HoCrO3 [Pnma]; r2SCAN+rVV10 (remark: 4f moments left out); largest site-resolved magnetic moment: 2.33 μB; saturation magnetization: 0.00 T; E(lowest non-FM order) − E(FM): -34 meV per magnetic atom [expt.: ordered moment = 3.4 μB (for Ho, 4.2 K, ferromagnetic component only)]
Sr$_{16}$MgGe$_{14}$ReO$_{48}$ [No. 225]; r2SCANh (remark: the magnetic order is undecided); largest site-resolved magnetic moment: 0.43 μB; saturation magnetization: 0.01 T